Calculated properties

When neutral iridium on the ruthenium site (Ir_Ru) in tetragonal intermetallic TiRuIrSn (I-4m2) (32-atom supercell, referenced to the pure elements) is calculated with optB88-vdW (remark: doubtful: it includes the strain energy of another functional's geometry), the energy of formation is -0.13 eV.

We ran GGA-PBEsol on neutral magnesium on the indium site (Mg_In) (site 1 of 2) in trigonal intermetallic Mg₇In₄Sn (P-3m1) (48-atom supercell, referenced to the pure elements) and found that its energy of formation is 0.24 eV.

We ran GGA-PBEsol on a neutral barium vacancy defect (Vac_Ba) (9-fold site) in tetragonal Ba₃Sc₂O₇ (barium scandium oxide) (I4/mmm) (60-atom supercell, referenced to the pure elements) (remark: doubtful: a missing or small moment may come from starting with too little spin, or none) and found that its energy of formation is 8.69 eV.

We ran r²SCAN on neutral tellurium on the arsenic site (Te_As) in tetragonal La₂AsTe (P4/mmm) (32-atom supercell, referenced to the pure elements) (remark: doubtful) and found that its energy of formation is -0.21 eV.

We ran GGA-PBEsol on a neutral tellurium vacancy defect (Vac_Te) in tetragonal Y₅SnTe₄ (yttrium tin telluride) (I4/m) (30-atom supercell, referenced to the pure elements) and found that its energy of formation is 3.63 eV.

We ran r²SCAN on the neutral ruthenium self-interstitial (Ruᵢ) in monoclinic intermetallic Ru₅Al₆ (C2/m) (33-atom host supercell, Al-rich regime) and found that its energy of formation is -0.05 eV.

We ran optB88-vdW on a neutral Zr-on-Ta antisite in Zr2TaRh (P4/mmm) (32-atom cell, from the pure elements) (remark: doubtful: it includes the strain energy of another functional's geometry) and found that its energy of formation is -0.02 eV.

We ran r²SCAN on neutral calcium on the aluminum site (Ca_Al) in tetragonal intermetallic Ca₅Mg₄Al (P4/mmm) (40-atom supercell, referenced to the pure elements) and found that its energy of formation is 0.66 eV.